Simulation summary

At the HSE06 on r2SCAN geometries level, an O atom (bonded to 4 In at 2.10 to 2.33 Å) in InGaZnO4 in a low-density amorphous state at 5.53 g/cm³ (melt-quench model no. 8, without defects) (remark: such values missed their lab check; a learned potential made the glass) shows a ¹⁷O quadrupolar coupling constant C_Q of 2.21 MHz.
At the optB88-vdW//rev-vdW-DF2 level, the reaction AlH2(dmap)* → AlH2* + dmap* on Al-terminated θ-CuAl2(001) (dmap: 1-dimethylamino-2-propoxide) (remark: the same calculation in rev-vdW-DF2 missed its lab check; DFT didn't follow the whole path) shows a barrier height from the adsorbed reactant to the transition state of 1.21 eV and an energy of the activated complex relative to the reactant in the gas phase of -1.08 eV.
At the LDA on r2SCAN+rVV10 geometries level, a substrate-free Hf0.5Zr0.5O2 film 8 cation layers thick, cut parallel to the (112) plane of the tetragonal P42/nmc crystal (Miller indices referred to a 3.6 × 3.6 × 5.2 Å cell, alternating Hf and Zr planes, 1 O each replaced by 2 F per surface per 37 Å² cell) (remark: not checked against measurements) shows a total energy of the corresponding bulk phase relative to the bulk m-phase (P21/c) of 84.7 meV per cation.
According to CCSD(T)//ωB97X-D3(BJ), the gas-phase dissociation WOCl4 → WOCl3 + Cl (remark: not checked against measurements; some of this molecule's thresholds have a large triples correction) has a bond dissociation energy (BDE) at 0 K of 2.87 eV.
At the PBEsol ΔSCF on HSE06 geometries level, a Si atom (bonded to 4 C at 1.83 to 1.88 Å; 2.6 Å from the defect's centre; 5.1 Å into the 4H-SiC from the interface) at interstitial C (charge +1; spin moment 1 μB; 7.3 Å into the 4H-SiC from the interface) in a stack of SiO2/4H-SiC(11-20) stack (remark: atoms' shifts narrowly missed their lab check; one small model of the interface; the frozen core made Si's shifts 12% too large in test molecules) shows a Si 2p core-level shift in the initial-state approximation, with respect to the same atom in the absence of the defect of 0.43 eV and a core-hole screening contribution to the Si 2p shift with respect to the same atom in the absence of the defect of -0.08 eV.
At the ωB97X-D3(BJ) level, gaseous SOF4 (name: thionyl tetrafluoride) shows a widest F–S–O angle of 124 °.
At the r2SCAN+rVV10 level, initially bare Ru(10-10), after adsorbing 17.4 O per nm² (0.92 nm² cell) (remark: a rebuilt layer, which a real surface needn't reach; r2SCAN+rVV10's magnetism here may be an artefact) shows a no. of broken back bonds (whole cell) of 20.
At the DD-r2SCAN level, substitutional Zr on the Si site in beta-silicon nitride (net magnetization 0 μB (q = 0), 1 μB (q = -1)) shows a mass-weighted atomic displacement between the relaxed 0 and -1 charge states of 1.82 amu^½ Å and a maximum atomic displacement between charge states 0 and -1 of 0.15 angstrom.
According to RPBE//rev-vdW-DF2, loss of one H atom from adsorbed NH2 to the surface, forming NH* and H*, on Al-terminated Al3Ta(110) (remark: not checked against measurements) has a reaction energy with each species adsorbed separately of 0.56 eV.
At the rev-vdW-DF2 level, a single Mo adatom on bare CoSi2(111), ending in a Si-Co-Si trilayer (remark: the same calculation in r2SCAN+rVV10 missed its lab check on metal adatoms) shows an atomic adsorption energy with respect to the isolated atom (negative means binding) of -6.412 eV.
According to transition-state theory on RPBE//r2SCAN+rVV10, the reaction GeH4(g) + Cl* → H* + GeH3Cl(g) (exchange with a surface group; the two bonds swap partners) at a surface Si atom on Cl-covered Si0.5Ge0.5(001)-2×1, strained to the lattice of Si (−2.0%) (2.36 nm² cell) (remark: not checked against measurements; one random arrangement of the alloy) has a log10 r (r in s⁻¹ per free site), from the gas phase at 1 Torr and 400 °C of -13.1, a log10 r (r in s⁻¹ per free site), from the gas phase at 1 Torr and 600 °C of -9.3, a log10 r (r in s⁻¹ per free site), from the gas phase at 1 Torr and 800 °C of -6.9 and a log10 r (r in s⁻¹ per free site), from the gas phase at 1 Torr and 1000 °C of -5.3.
At the DFT (r2SCAN) level, an unsupported 0.63-nm-thick nanosheet with (110) faces, made of cubic rhodium aluminide in Pm-3m ([001] transport, 3 ML slab, 300 K) (remark: not checked against measurements) shows a ballistic conductance per unit width at E − EF = -0.2 eV of 6.06 G₀/nm, a ballistic conductance per unit width at E − EF = -0.1 eV of 6.59 G₀/nm, a ballistic conductance per unit width at E − EF = +0.1 eV of 6.87 G₀/nm and a ballistic conductance per unit width at E − EF = +0.2 eV of 7.02 G₀/nm.